crystal, case, functional, remark, result
EtOH adsorbed on bare β-Si3N4(0001), "coverage 0.67 per nm², intact", RPA+rSE@PBEsol//r2SCAN+rVV10, "not checked against measurements; the surface is metastable, as it has a lower form; at best metastable, as a reacted form is lower in r2SCAN+rVV10", "adsorption energy, negative when adsorption is favourable -0.39 eV"
amorphous InGaZnO4 of low density (5.24 g/cm³), "In atom (neighbours O at 2.01, 2.06, 2.06 and 2.15 Å; nearest metal Zn at 3.00 Å; 5.1 Å from the defect) at an O vacancy (charge +1; the missing O was bonded to 2 Ga and 2 Zn; nearest metals Ga at 1.7 Å, Ga at 1.9 Å, Zn at 2.5 Å, Zn at 3.3 Å and Zn at 3.7 Å)", r²SCAN, a learned potential made the glass; this form is never the stable one in HSE06, s-orbital spin population in the atom's PAW sphere 0.005 electrons; on-site p spin magnetisation within the PAW radius 0.005 electrons; local d spin magnetization in the PAW sphere 0.001 electrons
hydroxylated monoclinic HfO2(001) with 7.6 bridging OH/nm², "reaction O-H* + Ti(OiPr)4 → O-Ti(OiPr)3* + iPrOH (first ligand exchange), 1.06 nm² cell", r2SCAN+rVV10, -, zero-point vibrational energy (ZPVE) correction to the adsorption energy of the reactant before it reacts 0.02 eV; zero-point vibrational energy (ZPVE) correction to the reaction energy between separated reactants and separated products 0.01 eV
the reaction cyclo[C(CH2CH3)(O)CCCHCH]* → cyclo[C(CH2CH3)(O)CCCCH]* + H* on Ru(10-15), -, rev-vdW-DF2, this method missed its lab check, activation energy from the adsorbed reactant 0.75 eV